First-principles data

InAlO3 (R32), uniaxial strain ε = +0.75% along [1-100]
functional: DFT (PBEsol)
energy relative to the unstrained cell: 0.417 meV/atom
uniaxial stress, positive in tension: 1.884 GPa

Au4In7Sb (Amm2), uniaxial strain ε = +1.5% along [010]
functional: PET-OMAD-S (machine-learned potential)
energy relative to the unstrained cell: 0.543 meV/atom
uniaxial stress, positive in tension: 0.518 GPa

InGaSeTe (Ima2), -3.6% biaxial strain in the (001) plane
functional: DFT (PBEsol)
energy relative to the unstrained cell: 14.38 meV/atom
mean in-plane stress, positive in tension: -2.403 GPa

ZrTe2, 2D sheet, uniaxial strain of +1% parallel to the shortest primitive vector, no Poisson relaxation
functional: PET-OMAD-S (machine-learned potential)
energy relative to the unstrained cell: 0.645 meV/atom
uniaxial stress, positive in tension: 0.443 N/m

MgZnO2 (Pmc21), +0.8% uniaxial strain along [100]
functional: DFT (r2SCAN)
energy relative to the unstrained cell: 0.282 meV/atom
uniaxial stress, positive in tension: 0.980 GPa

Sn5Si7 (P3m1), ε_biax = +1.6% in the (10-10) plane
functional: GFN1-xTB (tight binding)
energy relative to the unstrained cell: 4.039 meV/atom
mean in-plane stress, positive in tension: 1.531 GPa

InGaZnO4 (R3m), uniaxial strain ε = +1% along [11-20]
functional: SevenNet-l3i5 (machine-learned potential)
energy relative to the unstrained cell: 0.525 meV/atom
uniaxial stress, positive in tension: 1.379 GPa

InAlP2 (P-4m2), +0.8% uniaxial strain along [001]
functional: DFT-LDA
energy relative to the unstrained cell: 0.309 meV/atom
uniaxial stress, positive in tension: 0.563 GPa